Calculated properties

HSE06-D3(BJ)//r2SCAN+rVV10 with a CCSD(T) cluster correction predicts that the etch step (*Si)2(*SiF)Si• + PF5(g) → (*Si)2(*SiF)SiF + PF4(g) (the dangling bond taking F from PF5) on Si(100)-(2×1) passivated with one F per dimer atom (two per dimer) (1.18 nm² surface cell) (remark: not checked against measurements; the path was followed in a higher electronic state) has an E_ads of the reactant prior to reaction (more negative = stronger binding) of -0.26 eV.